First-principles data

DFT-r2SCAN predicts that Ir substituting for C (Ir$_\text{C}$) in 4H-SiC (4H, C k site, -1 charge state, off-center Ir) has an Ir–Si distance for the 3 nearest Si atoms among the neighbors of Ir and of its initial site of 2.22 Å, an Ir–Si stretching force constant for the 3 nearest Si atoms among the neighbors of Ir and of its initial site of 15.4 eV/Å², an iridium–silicon separation for the 4th closest Si in the combined coordination environment of Ir and its unrelaxed site of 2.27 Å and a radial force constant for the 4th shortest Ir–Si contact (counting Si atoms neighbouring Ir or its unrelaxed site) of 14.6 eV/Å².